First-principles data

## h-boron nitride, boron–hydrogen defect pair (B_N–H_i), at the measured lattice, charge 0, spin 1/2, about Cs symmetry, nucleus: N with 3 B at 1.45 Å, 3.26 Å from the atom with the most spin, mean of 2 alike
r2SCAN on HSE06 geometries results
¹⁴N quadrupole coupling constant e²qQ/h: -0.07 MHz
integrated spin magnetization in the atom's Voronoi volume: 0.016 electrons

## beta-trisilicon tetranitride, substitutional technetium impurity at the silicon site (TcSi), charge +1, spin 1, about Cs symmetry, nucleus: N with 2 Si at 1.76 Å and 1 Tc at 1.92 Å, 1.92 Å from the atom with the most spin
r2SCAN on HSE06 geometries results
¹⁴N quadrupole coupling constant e²qQ/h: -1.48 MHz
integrated spin magnetization in the atom's Voronoi volume: 0.147 electrons

## 2H-aluminium nitride, sulfur–zirconium defect pair (SN–ZrAl), charge 0, spin 1, about C3v symmetry, nucleus: N with 3 Al at 1.83 to 1.87 Å and 1 Zr at 2.12 Å, 2.12 Å from the atom with the most spin, mean of 3 alike
r2SCAN on HSE06 geometries results
¹⁴N quadrupole coupling constant e²qQ/h: -0.94 MHz
integrated spin magnetization in the atom's Voronoi volume: 0.067 electrons